Experimentally, SrF2 (Fm-3m) has a formation enthalpy of -1216.3 kJ/mol (298 K). r2SCAN gives Ni2In-type strontium fluoride an energy of formation of -4.1 eV per atom.

r2SCAN+rVV10 gives CrBe2F6 (C2/c, No. 15) an energy of formation of -3.2 eV per atom.

r2SCAN+rVV10 predicts that BiPbKCl6 (F-43m, No. 216) has an energy of formation of -1.4 eV per atom.

r2SCAN+rVV10 predicts that MgIn2Se4 (R-3m) has an energy of formation of -0.9 eV per atom.

PBE predicts that A-site-ordered perovskite Cr4Mn3LaO12 has an energy of formation of -2.1 eV per atom.

r2SCAN+rVV10 gives NaRb2CsBr4 (Pmm2, No. 25) an energy of formation of -1.9 eV per atom.

r2SCAN+rVV10 predicts that CdIn4I6 (P4/mnc) has an energy of formation of -0.6 eV per atom.

r2SCAN+rVV10 predicts that Hg3Tl2Te4 (C2/c, No. 15) has an energy of formation of -0.2 eV per atom.